U2TiO6 [C2/c] by r²SCAN+U -> magnetization M 0.0 μB per atom